DFT-r2SCAN run on monoclinic HfO2 (space group P21/c), Se on O's site, on the O site with 4 Hf neighbours at a mean 2.20 Å, net spin 0 μB at charge +6 and 1 μB at charge +5, in a metastable form at charge +6 (remark: it has rearranged away from the named sites; one charge is never the lowest (negative U); an unsure charge correction; one vibration describes it poorly; one charge would lose its carrier to a band; from an extrapolated curve; such values missed their lab check) finished: Huang Rhys factor (charge +6, from the geometry of charge +5) = 60
DFT-r2SCAN run on beta-Si3N4, substitutional selenium impurity at the nitrogen site (SeN), 3-fold Si-coordinated N site, mean distance 1.73 Å, total magnetic moment 0 μB for q = +1 and 1 μB for q = 0, metastable configuration for q = +1 (remark: one charge is never the lowest (negative U); one vibration describes it poorly; from an extrapolated curve; such values missed their lab check) finished: Huang Rhys factor (charge 0, from the geometry of charge +1) = 61
DD-r2SCAN run on diamond cubic Si, germanium-vacancy complex (VSi–GeSi), net spin moment: 1 μB for charge -1, 0 μB for charge -2, metastable defect configuration for charge -1 (remark: one vibration describes it poorly; such values missed their lab check) finished: Huang Rhys factor (charge -1, from the geometry of charge -2) = 19, effective phonon energy (charge -1, along the -1/-2 configuration coordinate) = 14 meV, Huang Rhys factor (charge -2, from the geometry of charge -1) = 19, effective phonon energy (charge -2, along the -1/-2 configuration coordinate) = 17 meV, emission width at 0 K (hole capture at charge -2) = 0.05 eV
HISS run on alpha-quartz SiO2 (space group P3221), Mg on Si's site next to interstitial H, net spin 1 μB at charge 0 and 0 μB at charge -1 (remark: one vibration describes it poorly; such values missed their lab check) finished: Huang Rhys factor (charge 0, from the geometry of charge -1) = 38, effective phonon energy (charge 0, along the 0/-1 configuration coordinate) = 30 meV, Huang Rhys factor (charge -1, from the geometry of charge 0) = 53, effective phonon energy (charge -1, along the 0/-1 configuration coordinate) = 31 meV, emission width at 0 K (electron capture at charge 0) = 0.65 eV